Relaxed structures from a DFT study of Be on Al's site at the Al core of the 90° Shockley partial in AlAs (F-43m)

They can include metastable forms and reference structures, such as a clean host or a free molecule. Learned potentials proposed many of the starting structures, and made any amorphous part.

The defect in the dipole's cell (Al287As288Be, charge +1), relaxed in r2SCAN:
576
Lattice="19.6482 -19.728 0.0167 22.0094 19.728 -0.0284 0 0 16.0645" pbc="T T T"
As 20.443 -16.856 0.015
Al 22.741 -16.024 0.02
As 15.68 -13.558 0.012
As 22.633 -13.563 0.011
Al 18.007 -12.735 0.013
As 10.989 -10.266 0.024
As 17.977 -10.271 0.007
Al 20.299 -9.454 0.004
Al 29.538 -6.214 0.019
Al 8.643 -6.054 0.018
As 29.606 -3.747 0.014
As 8.692 -3.592 0.017
Al 3.839 -2.87 0.015
Al 1.121 0.416 0.021
As 35.476 2.831 0.01
Al 23.522 3.719 -0.012
Al 37.803 3.708 -0.012
As 30.651 6.118 0.039
As 16.727 6.18 -0.004
As 23.635 6.177 -0.005
Al 19.038 6.99 -0.007
Al 25.969 6.999 0.003
Al 32.989 6.975 0.005
As 12.157 9.425 -0.011
As 19.06 9.443 0.002
As 26.011 9.464 0
Al 14.459 10.22 0.024
Al 21.365 10.279 -0.006
Al 28.341 10.302 0.013
As 21.328 12.739 -0.009
As 28.332 12.773 -0.003
Al 16.724 13.482 -0.005
Al 23.639 13.567 -0.011
As 23.529 16.027 -0.021
Al 18.891 16.828 -0.022
As 3.465 -0.42 0.085
Al 8.089 0.416 0.062
Al 30.635 3.637 0.098
As 14.432 12.664 0.071
Al 31.923 -3.019 0.229
As 32.48 -0.611 0.743
As 12.175 -3.571 1.785
As 34.782 -0.618 1.75
Al 11.043 0.612 1.793
As 28.851 -0.473 1.938
Al 24.367 0.43 1.927
As 16.982 -16.845 2.015
Al 19.296 -16.016 2.021
As 19.175 -13.559 2.018
As 26.063 -13.523 1.996
Al 14.479 -12.761 2.022
Al 21.485 -12.738 2.017
As 14.474 -10.279 2.014
As 21.451 -10.279 2.01
As 28.334 -10.265 1.998
Al 16.81 -9.452 2.016
Al 30.65 -9.52 2.008
Al 9.828 -9.396 2.034
Al 23.756 -9.45 2.01
As 30.644 -7.087 2.012
As 16.853 -6.981 2.016
As 23.788 -6.992 2.004
As 9.84 -6.908 2.021
Al 19.19 -6.169 2.008
Al 26.096 -6.183 2.003
Al 12.181 -6.042 1.954
As 5.071 -3.658 2.025
As 19.325 -3.703 2.006
As 26.196 -3.721 1.995
Al 35.154 -3.05 2.016
Al 14.591 -2.899 1.954
Al 21.666 -2.867 1.995
Al 28.502 -2.932 2.013
Al 7.421 -2.808 2.014
As 15.088 -0.437 2.01
As 22.012 -0.415 1.976
Al 17.457 0.414 1.988
Al 39.331 0.432 1.971
As 4.236 2.867 2.007
As 17.731 2.866 1.993
As 24.688 2.878 1.985
As 10.91 3.008 1.97
Al 34.2 3.587 2.021
Al 20.055 3.703 1.993
Al 27.058 3.685 1.998
Al 6.49 3.76 1.976
Al 13.221 3.774 2.026
As 34.149 6.083 2.004
As 13.279 6.206 1.999
As 20.167 6.16 2.002
As 27.139 6.152 2.006
Al 8.701 7.027 1.966
Al 15.592 6.978 2.012
Al 22.483 7.001 2.002
Al 29.486 6.966 2.049
As 15.606 9.421 2.028
As 29.515 9.45 2.021
As 22.523 9.462 2.004
Al 17.906 10.247 2.011
Al 24.844 10.295 2.005
As 17.869 12.701 2.013
As 24.822 12.76 2
Al 20.161 13.545 2
Al 27.148 13.602 2
As 20.046 16.004 1.987
Al 22.337 16.847 1.984
As 22.002 19.302 1.988
Al 32.935 -6.308 2.121
Al 4.687 0.426 2.055
As 7.095 -0.342 2.174
As 31.765 2.784 2.153
As 32.894 -3.872 2.264
Al 31.081 0.414 2.475
As 11.786 -0.45 3.838
Al 11.18 -2.865 3.912
As 38.125 -0.425 3.921
Al 27.701 0.418 3.892
Al 35.746 0.417 3.888
As 20.448 -16.855 4.027
Al 22.747 -16.026 4.034
As 15.678 -13.567 4.024
As 22.629 -13.57 4.026
Al 18.006 -12.742 4.024
Al 24.923 -12.741 4.022
As 10.99 -10.277 4.034
As 17.98 -10.28 4.019
As 24.883 -10.29 4.017
Al 20.301 -9.459 4.018
Al 27.183 -9.488 4.011
Al 13.314 -9.402 4.014
As 20.343 -6.997 4.011
As 27.184 -7.05 4.012
As 13.331 -6.912 3.99
Al 29.5 -6.338 4.02
Al 22.658 -6.166 4.009
Al 15.685 -6.126 4.016
Al 8.685 -6.028 4.034
As 29.492 -3.918 4.004
As 36.29 -3.774 4.046
As 22.784 -3.706 4.001
As 15.774 -3.648 4.004
As 8.702 -3.512 4.044
Al 3.817 -2.874 4.02
Al 18.162 -2.87 4.002
Al 25.102 -2.879 3.998
As 3.474 -0.419 4.016
As 18.505 -0.416 4.03
As 25.398 -0.422 3.966
Al 1.144 0.42 3.998
Al 20.876 0.421 3.993
As 28.21 2.841 4.028
As 14.324 2.883 3.997
As 21.189 2.871 3.996
As 35.455 2.858 4.009
As 7.544 3.017 4.023
Al 16.631 3.702 4.012
Al 23.527 3.71 3.993
Al 37.799 3.7 3.989
Al 9.817 3.837 4.031
As 16.718 6.153 4.018
As 23.641 6.173 4.004
As 9.844 6.265 3.978
Al 12.15 7.02 4.011
Al 19.026 6.977 4.011
Al 25.974 7.001 4.01
Al 32.991 6.962 4.019
As 19.055 9.431 4.015
As 12.15 9.453 4.012
As 26.021 9.472 4.01
Al 14.465 10.209 4.044
Al 21.359 10.272 4.012
Al 28.353 10.317 4.021
As 21.322 12.731 4.007
As 28.359 12.802 4.009
Al 16.726 13.497 4.03
Al 23.631 13.56 4.004
As 23.516 16.019 3.992
Al 18.889 16.849 3.985
Al 14.057 0.44 4.058
Al 30.622 3.63 4.148
As 30.647 6.11 4.08
As 14.451 12.643 4.087
Al 31.704 -3.044 4.267
Al 8.031 0.621 4.303
As 31.189 -0.624 4.801
Al 10.329 0.617 5.479
As 28.875 -0.618 5.774
As 34.813 -0.482 5.928
Al 39.314 0.42 5.939
As 16.961 -16.855 6.027
Al 19.283 -16.028 6.034
As 19.166 -13.569 6.035
As 26.056 -13.52 6.048
Al 14.514 -12.723 6.033
Al 21.478 -12.747 6.035
As 14.49 -10.253 6.02
As 21.443 -10.287 6.029
As 28.333 -10.261 6.023
Al 23.748 -9.46 6.023
Al 30.646 -9.5 6.041
Al 9.83 -9.411 6.044
Al 16.824 -9.441 6.023
As 30.643 -7.063 6.049
As 16.864 -6.976 6.009
As 23.773 -7.006 6.021
As 9.841 -6.92 6.042
Al 19.199 -6.165 6.014
Al 26.081 -6.212 6.022
Al 12.19 -6.082 6.027
As 26.156 -3.76 6.016
As 5.011 -3.707 6.029
As 19.328 -3.703 6
As 12.241 -3.591 6.03
Al 28.466 -3.039 6.001
Al 21.668 -2.868 6.006
Al 35.132 -2.946 6.036
Al 7.324 -2.826 6.038
Al 14.649 -2.816 6.048
As 22.01 -0.417 5.993
Al 24.338 0.441 5.985
As 4.209 2.871 6.039
As 10.973 2.95 5.967
As 17.742 2.861 6.014
As 24.669 2.887 6.008
Al 20.059 3.696 6.008
Al 27.027 3.705 6.012
Al 13.253 3.751 6.012
As 13.288 6.194 6.005
As 20.17 6.157 6.016
As 27.128 6.167 6.024
As 34.197 6.16 6.026
Al 8.7 7.027 6.001
Al 15.594 6.98 6.031
Al 22.484 6.991 6.013
As 15.611 9.424 6.049
As 22.518 9.452 6.018
As 29.509 9.46 6.036
Al 17.912 10.241 6.025
Al 24.838 10.277 6.018
As 17.882 12.691 6.026
As 24.803 12.738 6.012
Al 20.166 13.554 6.013
Al 27.125 13.565 6.012
As 20.049 16.017 5.996
Al 22.341 16.856 5.999
As 22.023 19.316 5.977
Al 32.945 -6.298 6.107
As 6.753 -0.421 6.128
Al 4.479 0.41 6.077
Al 17.361 0.416 6.056
Al 34.278 3.697 6.052
Al 6.47 3.76 6.057
Al 29.473 6.984 6.064
As 32.912 -3.858 6.194
As 14.977 -0.359 6.165
As 31.944 2.834 6.172
Al 32.598 0.456 6.487
As 10.204 -0.418 7.737
As 25.55 -0.415 7.935
Al 27.937 0.423 7.907
Al 35.972 0.398 7.889
As 20.432 -16.858 8.049
As 15.68 -13.558 8.046
As 22.629 -13.563 8.046
Al 18.008 -12.737 8.044
Al 24.915 -12.699 8.043
As 17.977 -10.272 8.036
As 24.895 -10.25 8.036
Al 20.299 -9.453 8.036
Al 13.325 -9.434 8.036
Al 27.202 -9.446 8.03
As 13.367 -6.96 8.015
As 20.339 -6.989 8.028
As 27.227 -6.993 8.033
Al 15.715 -6.158 8.024
Al 22.657 -6.161 8.028
As 36.285 -3.795 8.024
As 15.847 -3.698 8.012
As 22.786 -3.695 8.018
As 29.606 -3.746 8.046
Al 3.822 -2.869 8.05
Al 18.206 -2.878 8.018
Al 25.11 -2.862 8.015
Al 10.835 -2.805 7.952
As 18.582 -0.433 7.995
As 38.279 -0.434 7.98
Al 20.899 0.424 7.994
As 35.477 2.831 8.043
As 7.622 2.874 8.027
As 21.195 2.875 8.017
As 28.239 2.862 7.999
As 14.406 3.012 8.017
Al 23.525 3.717 8.018
Al 37.804 3.708 8.022
Al 9.867 3.779 7.978
Al 16.689 3.763 8.024
As 9.848 6.22 7.993
As 16.755 6.202 8.034
As 23.635 6.174 8.026
Al 12.152 6.995 8.014
Al 19.053 7.007 8.028
Al 25.966 6.99 8.035
Al 32.989 6.97 8.037
As 12.154 9.431 8.02
As 19.069 9.456 8.035
As 26.001 9.452 8.032
Al 21.371 10.285 8.027
Al 28.329 10.277 8.045
As 21.328 12.744 8.024
As 28.302 12.741 8.03
Al 16.726 13.485 8.028
Al 23.637 13.567 8.022
As 23.519 16.025 8.012
Al 18.895 16.83 8.01
Al 22.727 -16.025 8.058
As 10.989 -10.271 8.057
Al 29.538 -6.214 8.051
Al 8.614 -6.136 8.054
As 8.518 -3.678 8.058
As 3.45 -0.421 8.122
Al 1.112 0.414 8.056
Al 7.915 0.398 8.107
Al 30.634 3.635 8.129
As 30.65 6.116 8.07
Al 14.458 10.223 8.058
As 14.433 12.667 8.104
Al 31.924 -3.018 8.261
Al 13.959 0.616 8.268
As 32.481 -0.61 8.776
Al 11.646 0.612 9.419
As 34.784 -0.617 9.783
As 12.256 -3.577 9.91
As 26.063 -13.53 10.032
As 21.45 -10.278 10.043
As 28.333 -10.269 10.031
Al 16.812 -9.456 10.046
Al 30.648 -9.517 10.04
Al 23.754 -9.447 10.044
As 30.643 -7.085 10.045
As 16.857 -6.986 10.043
As 23.786 -6.988 10.037
Al 19.193 -6.169 10.038
Al 26.094 -6.18 10.036
Al 12.195 -6.067 9.994
As 19.328 -3.704 10.035
As 26.192 -3.717 10.026
Al 35.155 -3.049 10.049
Al 21.668 -2.864 10.025
Al 28.5 -2.931 10.044
Al 14.694 -2.836 10.004
As 28.846 -0.471 9.968
As 15.284 -0.437 10.042
As 22.031 -0.413 9.994
Al 17.552 0.409 10.03
Al 24.378 0.431 9.954
Al 39.337 0.432 10.01
As 4.225 2.863 10.042
As 10.968 2.939 9.967
As 17.772 2.868 10.026
As 24.692 2.88 10.018
Al 6.484 3.749 10.011
Al 20.075 3.709 10.029
Al 27.06 3.685 10.031
Al 13.228 3.809 9.992
As 34.149 6.082 10.037
As 13.296 6.24 10.033
As 20.18 6.166 10.035
As 27.14 6.153 10.039
Al 8.703 7.021 9.995
Al 15.605 6.996 10.039
Al 22.49 7.004 10.036
As 22.524 9.464 10.037
Al 17.912 10.258 10.044
Al 24.843 10.291 10.04
As 17.873 12.71 10.046
As 24.815 12.755 10.034
Al 20.165 13.55 10.034
Al 27.139 13.59 10.042
As 20.049 16.009 10.022
Al 22.339 16.849 10.022
As 22.012 19.305 10.036
As 16.981 -16.845 10.051
Al 19.295 -16.017 10.059
As 19.174 -13.559 10.052
Al 14.479 -12.761 10.056
Al 21.484 -12.738 10.053
As 14.473 -10.279 10.052
Al 9.831 -9.402 10.069
As 9.845 -6.911 10.058
As 5.039 -3.674 10.064
Al 7.367 -2.806 10.107
Al 4.653 0.418 10.111
Al 34.2 3.587 10.054
Al 29.487 6.964 10.083
As 15.615 9.437 10.06
As 29.516 9.448 10.055
Al 32.935 -6.306 10.153
As 7.033 -0.355 10.25
As 31.764 2.784 10.186
As 32.894 -3.87 10.297
Al 31.078 0.414 10.506
As 11.8 -0.395 11.731
Al 27.7 0.419 11.927
Al 35.745 0.418 11.921
As 24.883 -10.29 12.049
Al 27.183 -9.489 12.041
As 20.341 -6.995 12.044
As 27.183 -7.05 12.044
As 13.331 -6.904 12.04
Al 22.656 -6.163 12.043
Al 15.693 -6.141 12.046
As 29.491 -3.918 12.036
As 22.783 -3.701 12.035
Al 18.181 -2.874 12.042
Al 25.101 -2.875 12.032
Al 11.219 -2.788 12.011
As 25.396 -0.419 12.003
As 38.124 -0.425 11.956
Al 14.089 0.406 11.976
Al 20.946 0.422 12.035
As 14.33 2.87 11.977
As 21.207 2.876 12.036
As 35.455 2.859 12.042
As 7.567 2.992 12.041
Al 16.627 3.697 12.016
Al 23.538 3.716 12.031
Al 37.799 3.7 12.023
Al 9.848 3.8 11.979
As 9.852 6.241 11.995
As 16.725 6.151 12.042
As 23.648 6.178 12.04
Al 12.147 7.027 12.029
Al 19.03 6.979 12.039
Al 25.98 7.006 12.045
As 19.058 9.433 12.046
As 12.149 9.459 12.046
As 26.025 9.476 12.044
Al 21.361 10.274 12.045
As 21.324 12.733 12.041
As 28.367 12.808 12.043
Al 23.633 13.561 12.04
As 23.518 16.02 12.032
Al 18.889 16.85 12.019
As 20.451 -16.855 12.065
Al 22.751 -16.028 12.072
As 15.678 -13.567 12.058
As 22.631 -13.571 12.061
Al 18.005 -12.742 12.058
Al 24.925 -12.742 12.053
As 10.991 -10.274 12.072
As 17.979 -10.279 12.052
Al 20.3 -9.458 12.051
Al 13.313 -9.396 12.053
Al 29.499 -6.338 12.053
Al 8.695 -6.013 12.074
As 36.29 -3.773 12.08
As 15.797 -3.674 12.052
As 8.729 -3.499 12.076
Al 3.82 -2.876 12.072
As 3.487 -0.42 12.093
As 18.616 -0.431 12.055
Al 1.154 0.42 12.053
As 28.211 2.842 12.062
As 30.647 6.112 12.115
Al 32.991 6.964 12.053
Al 14.465 10.212 12.074
Al 28.358 10.323 12.055
As 14.451 12.645 12.12
Al 16.726 13.499 12.063
Al 30.622 3.631 12.182
Al 31.703 -3.044 12.299
Al 8.072 0.596 12.339
As 31.187 -0.624 12.833
Al 10.406 0.625 13.454
As 28.874 -0.618 13.808
Al 13.231 3.755 13.949
As 16.864 -6.98 14.048
As 26.155 -3.759 14.048
As 19.335 -3.706 14.044
Al 28.465 -3.038 14.033
Al 21.674 -2.868 14.046
As 34.81 -0.482 13.959
As 15.098 -0.444 14.036
Al 17.469 0.413 14.039
Al 24.351 0.442 14.033
Al 39.312 0.42 13.974
As 17.733 2.865 14.037
As 24.675 2.89 14.047
As 10.961 2.967 13.973
Al 20.06 3.701 14.04
Al 27.031 3.71 14.048
As 13.289 6.194 14.025
As 20.169 6.159 14.048
Al 8.708 7.018 14.012
Al 15.593 6.98 14.046
Al 22.486 6.994 14.047
As 24.813 12.745 14.046
Al 20.166 13.553 14.047
Al 27.137 13.578 14.05
As 20.048 16.016 14.031
Al 22.341 16.855 14.036
As 22.018 19.314 14.017
As 16.963 -16.854 14.061
Al 19.285 -16.027 14.069
As 19.166 -13.567 14.068
As 26.065 -13.526 14.076
Al 14.513 -12.721 14.066
Al 21.478 -12.746 14.067
As 14.49 -10.251 14.054
As 21.442 -10.286 14.061
As 28.336 -10.268 14.051
Al 23.747 -9.459 14.054
Al 30.646 -9.5 14.074
Al 9.832 -9.393 14.079
Al 16.824 -9.443 14.059
As 30.642 -7.063 14.082
As 23.772 -7.004 14.053
As 9.848 -6.904 14.078
Al 32.944 -6.299 14.14
Al 19.198 -6.168 14.052
Al 26.081 -6.212 14.054
Al 12.183 -6.018 14.066
As 5.047 -3.694 14.068
Al 14.602 -2.898 14.079
Al 35.13 -2.946 14.068
Al 7.388 -2.843 14.109
As 22.029 -0.418 14.054
Al 4.546 0.414 14.137
As 4.232 2.87 14.071
Al 34.277 3.698 14.085
Al 6.496 3.754 14.068
As 27.132 6.172 14.059
As 34.197 6.161 14.06
Al 29.476 6.991 14.099
As 15.61 9.422 14.079
As 22.521 9.455 14.051
As 29.514 9.469 14.07
Al 17.912 10.24 14.055
Al 24.842 10.283 14.052
As 17.882 12.689 14.058
As 32.911 -3.859 14.227
As 12.179 -3.534 14.161
As 6.842 -0.427 14.204
As 31.944 2.835 14.205
Al 32.596 0.456 14.519
As 10.524 -0.48 15.795
Al 27.94 0.423 15.944
Al 35.967 0.398 15.92
As 13.357 -6.951 16.044
Be 10.884 -2.815 15.999
As 25.555 -0.417 15.98
As 38.271 -0.436 16.011
Al 20.89 0.422 16.043
Al 14.398 0.632 16.043
As 28.241 2.862 16.034
As 14.308 3.016 16.03
Al 16.662 3.74 16.048
Al 9.855 3.805 15.972
As 9.85 6.235 16.023
Al 12.157 6.99 16.037
Al 24.919 -12.699 16.067
As 24.896 -10.251 16.064
Al 13.322 -9.422 16.066
Al 27.204 -9.45 16.057
As 20.339 -6.99 16.064
As 27.228 -6.997 16.063
Al 15.705 -6.163 16.061
Al 22.658 -6.163 16.062
As 36.283 -3.798 16.056
As 15.835 -3.699 16.054
As 22.79 -3.698 16.056
Al 18.197 -2.888 16.053
Al 25.113 -2.864 16.051
As 18.558 -0.435 16.051
As 7.636 2.873 16.057
As 21.186 2.874 16.051
